DFT results

| compound | space group | case | method | remark | result |
|---|---|---|---|---|---|
| Ta2Nb4As3P3 | P1 | Zr substituting for Nb (site 3 of 4), 1 in 16 | hybrid DFT (HSE06) | - | energy of substitution -0.41 eV |
| Mo4 Ni1 Ta5 | P4/mmm | (101) facet, 9.4 Å thick layer | EAM (force field) | - | surface energy σ 2.56 J m-2 |
| Ba8 Ca1 | I4/mmm | - | MS-B86bl | - | DOS near EF (about ±0.2 eV) 1.531 states/eV per atom |
| NaO | P63/mmc | neutral He interstitial, 32-atom cell, O-rich | DFT (r2SCAN) | - | formation energy 0.69 eV |
| Co4 Fe1 Pt5 | Pmmm | (110) facet, 8.6 Å thick layer | hybrid DFT (HSE06) | - | DOS near EF (about ±0.2 eV) 0.301 states/eV per atom; spin polarization ratio near the Fermi energy -13.90 %; highest spin moment of any atom 3.674 μ_B |
| LiLa2RuO6 | P21/c | neutral H interstitial, 40-atom cell, from the pure elements | BEEF-vdW | not the ground state; doubtful: it includes the strain energy of another functional's geometry | formation energy 0.09 eV |
| Mn3Fe4 | C2/m | - | DFT (PBEsol) | - | smallest interatomic separation 2.386 angstrom |
| Ba3Cr2S6 | R-3c | La substituting for Ba, 1 in 12 | MACE-MPA-0 (machine-learned potential) | not the ground state | energy of substitution -0.72 eV |
| HfRhPtIn | - | (100) film, about 8 Å thick, with Ga for the outermost In | DFT (r2SCAN) | - | vacuum work function 4.28 eV |
| Ge1 In2 O6 Zn1 | R3 | neutral He interstitial, relative to the pure elements, supercell of 40 atoms | hybrid DFT (HSE06) | doubtful: it includes the strain energy of another functional's geometry | formation energy 1.37 eV |
| As1 Rh1 S1 | Pca2₁ | (010) facet, 11.5 Å thick layer | DFT (LDA) | - | EA 4.90 eV |
| C5 Mo1 Si2 Ti2 | R3m | neutral Ti on the Si site (site 2 of 2), relative to the pure elements, supercell of 40 atoms | DFT (r2SCAN) | - | formation energy -0.15 eV |
| Cd1 Hg1 Se1 Te1 | P3m1 | neutral Cd on the Hg site (next to 4 Te), relative to the pure elements, supercell of 48 atoms | r²SCAN+D3(BJ) | - | formation energy -0.71 eV |
| S2 Se2 Sn1 Ti1 | P3m1 | P-for-Se substitution (site 3 of 4), 1 out of 16 | DFT (r2SCAN) | doubtful: the moment doesn't fit the electron count, so bands are partly filled on this k-mesh | calculated occupied-unoccupied gap 0.000 eV |
| orthorhombic AgGaS₂ | - | (010) facet, 7.9 Å thick layer | hybrid DFT (HSE06) | - | EA 3.78 eV |
| Hf1 Pt2 S10 Ta2 | P1̄ | As-for-S substitution (next to 1 Hf and 2 Ta), 1 out of 20 | DFT (r2SCAN) | - | DOS near EF (about ±0.4 eV) 0.280 states/eV per atom |
| Al1 Ca2 Zn7 | P4̄m2 | La-for-Ca substitution, 1 out of 8 | rev-vdW-DF2 | doubtful: it includes the strain energy of another functional's geometry | energy of substitution -0.54 eV |
| Hf1 Li1 N3 Zr1 | C2/m | - | DFT (PBEsol) | doubtful: it relaxed to a cell whose proportions differ from the given one's by over 8% | hole effective mass mh* harmonically averaged over directions 0.755 m_0; energy relative to the composition-weighted average of LiHf₂N₃ and LiZr₂N₃ in their P3̄m1 forms 0.557 meV per atom |
| Li2 O1 | P4₂/mnm | (001) facet, 12.2 Å thick layer | DFT (LDA) | doubtful: it includes the strain energy of another functional's geometry | surface energy σ 1.34 J m-2 |
| Ir3 Si2 | P3̄m1 | Mn-for-Ir substitution (11-fold site), 1 out of 18 | DFT (PBEsol) | - | DOS near EF (about ±0.4 eV) 0.261 states/eV per atom; spin polarization ratio near the Fermi energy -22.26 %; total spin moment per cell 2.315 μ_B; highest spin moment of any atom 2.332 μ_B |
| Cd7HgS6Se2 | P3m1 | Sb substituting for Se (next to 1 Cd and 3 Hg), 1 in 6 | hybrid DFT (HSE06) | - | calculated maximum bandgap in the neighbourhood of the Fermi energy 0.503 eV; calculated occupied-unoccupied gap 0.000 eV |
| TiTaCo2Al2 | Pm | - | DFT (PBEsol) | - | DOS near EF (about ±0.4 eV) 0.683 states/eV per atom |
| Co1 In1 Sc3 | P6₃/mmc | Rh-for-Co substitution, 1 out of 6 | SCAN+rVV10 | - | DOS near EF (about ±0.4 eV) 0.781 states/eV per atom |
| As2 Cu1 Pd1 Sr2 | P6̄m2 | (112̄0) facet, 8.4 Å thick layer | DFT (r2SCAN) | - | DOS near EF (about ±0.2 eV) 0.489 states/eV per atom |
| Cd1 Na2 S1 Te1 | P3m1 | (112̄0) facet, 6.8 Å thick layer | N12-SX | - | ionisation energy 5.12 eV |
| Au1 Sb2 Sn3 | I4/mmm | In-for-Sn substitution (next to 4 Au and 2 Sb), 1 out of 15 | DFT (r2SCAN) | - | energy of substitution -0.21 eV |
| Fe7 Ni1 | R3̄m | neutral missing Fe atom (site 4 of 4), supercell of 32 atoms | DFT (r2SCAN) | - | DOS near EF (about ±0.4 eV) 0.549 states/eV per atom; spin polarization ratio near the Fermi energy -47.93 %; total spin moment per cell 75.1 μ_B; highest spin moment of any atom 2.912 μ_B |
| InCrS3 | - | sheet | MS0 | - | highest spin moment of any atom 2.953 μ_B |
| Ir1 Ru1 W2 | C2/m | - | DFT (r2SCAN) | - | DOS near EF (about ±0.4 eV) 0.825 states/eV per atom; energy relative to the composition-weighted average of WIr and WRu in their Pmma forms -9.596 meV per atom |
| CoAsS | Pmn21 | (010) surface, 9.1 Å film | PBEsol+DMFT | - | long-time d-shell moment in the paramagnet (maximum over sites) 0.319 μ_B; largest instantaneous d-shell moment m_inst 1.427 μ_B; quasiparticle mass renormalisation 1.437 |
| ordered Cd₀.₈Hg₀.₂Se | R3m | (112̄0) facet, 6.5 Å thick layer | hybrid DFT (HSE06) | - | EA 3.99 eV |
| Ni2AgIn | P-3m1 | - | PET-OMat-S (machine-learned potential) | - | lowest zone-centre optic mode frequency (negative when imaginary) -32.77 1/cm |